Calculated properties

crystal, space group, system, theory, remark, ²⁹Si isotropic hyperfine coupling constant [MHz], anisotropic ²⁹Si hyperfine constant b (A∥ = a + 2b) [MHz]
4H-silicon carbide, -, "F replacing C next to a C-on-Si antisite, 4H polytype, charge 0, spin 1/2, on the hexagonal site of Si and the quasi-cubic site of C, about Cs symmetry, nucleus: Si with 4 C at 1.88 to 1.91 Å, 2.8 Å from the atom with the most spin, mean of 2 alike", HSE06 hybrid DFT, the isotropic part lacks core polarization, -22.8, -1.91
hafnon (hafnium silicate), -, "H at an interstitial site next to a Si-on-Hf antisite, charge 0, spin 1/2, about C1 symmetry, nucleus: Si with 3 O at 1.68 to 1.74 Å, part of the defect and with the most spin", PBEsol on HSE06 geometries, this charge is never the stable one; the isotropic part lacks core polarization, -1944, -51.1
alpha-quartz SiO2, P3221, "S on O's site next to interstitial Na, charge 0, spin 1/2, about C1 symmetry, nucleus: Si with 3 O at 1.69 to 1.73 Å and 1 S at 2.24 Å, with the most spin", HSE06 hybrid DFT, the isotropic part lacks core polarization, -1335, -44.1
diamond cubic silicon, "Fd-3m, #227", "Ni at an interstitial site next to Se at a substitutional site, charge +1, spin 1/2, about Cs symmetry, nucleus: Si with 4 Si at 2.35 to 2.36 Å, 9.17 Å from the atom with the most spin", r2SCAN on HSE06 geometries, probably depends on the cell's size; the isotropic part lacks core polarization, -19.4, -1.10
baddeleyite-type hafnium oxide, -, "Si replacing Hf next to Si replacing Hf, charge -1, spin 1/2, about C1 symmetry, nucleus: Si with 4 O at 1.66 to 1.72 Å, part of the defect, 3.97 Å from the atom with the most spin", PBEsol on HSE06 geometries, this charge is never the stable one; the isotropic part lacks core polarization, -7.60, 0.31
β-silicon nitride, -, "Rh replacing Si, charge -1, spin 1, about C1 symmetry, nucleus: Si with 4 N at 1.66 to 1.75 Å, 3.07 Å from the atom with the most spin", r2SCAN on HSE06 geometries, the isotropic part lacks core polarization, -8.46, -0.73
zircon (ZrSiO4), -, "oxygen divacancy, charge +1, spin 1/2, about C2v symmetry, nucleus: Si with 4 O at 1.63 to 1.65 Å, 5.47 Å from the atom with the most spin, mean of 2 alike", HSE06 hybrid DFT, the isotropic part lacks core polarization, -11.3, -0.46
zincblende SiGe, "F-43m, #216", "Tc replacing Si, an ordered alloy, charge 0, spin 1/2, about D2d symmetry, nucleus: Si with 4 Ge at 2.40 Å, 7.85 Å from the atom with the most spin, mean of 8 alike", HSE06 hybrid DFT, the isotropic part lacks core polarization, 0.68, 0.15
sinoite (disilicon dinitride oxide), -, "Mn replacing Si, charge -1, spin 2, about C1 symmetry, nucleus: Si with 1 O at 1.64 Å and 3 N at 1.67 to 1.74 Å, 3.13 Å from the atom with the most spin", DD-PBE0 on HSE06 geometries, the isotropic part lacks core polarization, -4.47, -0.53
HZO, "Pc, #7", "Si replacing Hf next to Al replacing Zr, polar orthorhombic phase, Hf and Zr in alternate (001) planes, charge 0, spin 1/2, about C1 symmetry, nucleus: Si with 6 O at 1.74 to 1.86 Å, part of the defect, 1.79 Å from the atom with the most spin", r2SCAN on HSE06 geometries, "a lower, rearranged state exists; the isotropic part lacks core polarization", 29.3, -0.41
cubic diamond (carbon), -, "Si at a substitutional site next to Be at a substitutional site, charge -1, spin 1/2, about C3v symmetry, nucleus: Si with 3 C at 1.75 Å and 1 Be at 1.86 Å, part of the defect and with the most spin", DD-PBE0 on HSE06 geometries, the isotropic part lacks core polarization, -574, -59.8
beta-gallium oxide, -, "Ti replacing Ga next to Si replacing Ga, charge +1, spin 1/2, on the Ga site with 4 O at a mean 1.84 Å and the Ga site with 6 O at a mean 2.00 Å, about Cs symmetry, nucleus: Si with 4 O at 1.64 to 1.65 Å, part of the defect, 3.31 Å from the atom with the most spin", DD-PBE0 on HSE06 geometries, the isotropic part lacks core polarization, -0.37, -0.40
monoclinic ZrO2, P21/c, "C on O's site next to Si on Zr's site, charge -1, spin 1/2, on the O site with 4 Zr at a mean 2.21 Å, about C1 symmetry, nucleus: Si with 3 O at 1.66 to 1.73 Å and 1 C at 1.86 Å, part of the defect, 1.86 Å from the atom with the most spin", r2SCAN on HSE06 geometries, this charge is never the stable one; the isotropic part lacks core polarization, 44.4, -1.48